Computed values

| formula | space group | case | functional | remark | result |
|---|---|---|---|---|---|
| GeIrS₂ | P2₁/c | - | r2SCANh | - | atomic volume 18.0 Å3/atom |
| Au₃Rb₄Br | Cmcm | - | r²SCAN | - | calculated density 5.55 g/cm³; E_hull (compound itself excluded from the hull) 7 meV per atom |
| RuCo₂VTaTiCaSb₄ | R3m | - | GGA-PBEsol | - | atomic volume 19.4 Å3/atom |
| Sr3Ca2ZrIr | P4/nmm | - | GGA-PBEsol | - | shear modulus G 10 GPa; Young's modulus (Y) 25 GPa |
| Ga₂Zn | P3̄m1 | - | r2SCAN+rVV10 | - | atomic volume 16.6 Å3/atom |
| SrSnTeO6 | P312 | (2-1-12) surface | r²SCAN | - | E_surf 1.08 J/m2 |
| In₃O₂ | R3̄m | - | r²SCAN | - | net magnetization 0.00 μ_B/atom |
| MnTiN2 | I-42d | - | HSE | - | calculated smallest direct gap 2.63 eV |
| CdMg₅S₆ | C2/m | - | HSE | - | net magnetization 0.00 μ_B/atom |
| SrPbDyTaO6 | P21/c | - | HSE | 4f levels left out | calculated smallest direct gap 5.02 eV |
| Sn2SiS4 | Pnma | - | r²SCAN | - | enthalpy of formation -0.57 eV atom⁻¹ |
| TiGe₃O₈ | Immm | - | r²SCAN | - | calculated density 5.65 g/cm³; E_hull (compound itself excluded from the hull) 29 meV per atom; cohesive energy of the solid 5.39 eV atom⁻¹ |
| CdHgAs₂P₂ | P4₁ | - | r²SCAN | - | enthalpy of formation -0.06 eV atom⁻¹ |
| CuPbOTe | P4/nmm | - | r²SCAN | - | enthalpy of formation -0.67 eV atom⁻¹ |
| AlAsO4 | Cmcm | - | an optimally tuned hybrid (PBE-based) | - | tuned short-range exact-exchange admixture 32.0 %; mean-square spread of the Wannier orbital chosen for optimal tuning 0.86 Å² |
| (201̄)-oriented Sn₂AgSb₃ surface | Cc | - | r2SCAN+rVV10 | - | E_surf 0.61 J/m2 |
| SnP | P3̄m1 | - | r²SCAN | - | calculated electronic band gap 0.00 eV |
| SrHg3Ti4O12 | Im-3 | - | the Wannier-Mott model (on r2SCAN's masses and permittivity) | by the Wannier-Mott model | calculated binding energy of the exciton associated with the optical gap 0.11 eV |
| Pt₂ZnCaO₆ | Cmmm | - | r²SCAN | - | shear modulus G 50 GPa; Young's modulus (Y) 139 GPa |
| SnPt₂O₆ | P3̄1m | - | r²SCAN | - | B0 212 GPa |
| (102)-oriented Al₂SbAs surface | I4̄2d | - | r2SCAN+rVV10 | - | E_surf 0.85 J/m2 |
| murdochite-type MnMg₆O₈ | - | - | HSE | - | calculated electronic band gap 4.57 eV |
| GaAcN₂ | P3₁21 | - | DD-r2SCANH with spin-orbit coupling | - | excess of the smallest direct bandgap over the fundamental bandgap at the DD-r2SCANH level 0.23 eV |
| YOF | P21/m | temperature: 300 | Boltzmann equation in PET-MAD, on a structure that the potential relaxed and DFT didn't | - | average κL at 300 K (MLIP, BTE) 10.82 W m⁻¹ K⁻¹; lattice thermal conductivity (LTC) along the highest-LTC direction, MLFF-based BTE, 300 K 13.41 W m⁻¹ K⁻¹; κL along the lowest-κ direction at 300 K (MLIP, BTE) 7.70 W m⁻¹ K⁻¹; lattice thermal conductivity anisotropy ratio κ_max/κ_min at 300 K (BTE, machine-learned potential) 1.74; direction-averaged LTC in the isotopically pure limit at 300 K (MLP-based phonon BTE) 10.82 W m⁻¹ K⁻¹; average phonon linewidth-to-frequency ratio at 300 K from the Boltzmann transport equation with a machine-learned interatomic potential 2.10 % |
| AlPt₅Te₂ | I4/mmm | - | r2SCAN+D4 | - | calculated density 13.42 g/cm³; E_hull (compound itself excluded from the hull) 14 meV per atom; total density of states (TDOS) at EF 0.36 per eV per atom |
| U₃Ba₂O₁₁ | Cm | - | r2SCAN+U | - | shear modulus G 34 GPa; Young's modulus (Y) 88 GPa |
| Pt₂CdCuO₆ | Cmmm | - | r2SCAN+rVV10 | - | net magnetization 0.00 μ_B/atom |
| RhLa₂Si₃ | P6/mmm | - | r²SCAN | - | B0 100 GPa |
| Ca₇Si₁₆O₃₉ | R3̄ | - | r2SCAN, of the electrons alone, at long wavelengths | - | birefringence 0.089; refractive index (RI) 1.498 |
| Be₂Si₂C₃ | I4̄m2 | - | HSE | - | calculated electronic band gap 1.49 eV |
| YZn3N3 | P63/mmc | temperature: 300 | Boltzmann equation in PET-MAD, on a structure that the potential relaxed and DFT didn't | - | average κL at 300 K (MLIP, BTE) 7.97 W m⁻¹ K⁻¹; lattice thermal conductivity (LTC) along the highest-LTC direction, MLFF-based BTE, 300 K 8.49 W m⁻¹ K⁻¹; κL along the lowest-κ direction at 300 K (MLIP, BTE) 6.93 W m⁻¹ K⁻¹; lattice thermal conductivity anisotropy ratio κ_max/κ_min at 300 K (BTE, machine-learned potential) 1.23; direction-averaged LTC in the isotopically pure limit at 300 K (MLP-based phonon BTE) 8.39 W m⁻¹ K⁻¹; average phonon linewidth-to-frequency ratio at 300 K from the Boltzmann transport equation with a machine-learned interatomic potential 1.91 % |
| SnAg₂BaTe₄ | I222 | - | r2SCAN+rVV10 | - | calculated density 6.08 g/cm³; E_hull (compound itself excluded from the hull) 35 meV per atom; cohesive energy of the solid 3.39 eV atom⁻¹; total density of states (TDOS) at EF 0.03 per eV per atom |